Computed values

* Pt$_{2}$PdNi$_{3}$ (space group C2, No. 5), Co$_{Ni}$ (site 3 of 3), substitution level 1/18: EV93 DOS within ~0.4 eV of E$_{F}$ 1.304 states/eV per atom, spin polarization near E$_{F}$ -57.13 %, total spin magnetic moment of the cell 20.84 μB, largest on-site spin moment 1.929 μB
* (11$\bar{2}$0) SrTiF$_{6}$ surface (space group R$\bar{3}$m, No. 166), 14.3 Å slab: HISS theoretical bandgap 7.82 eV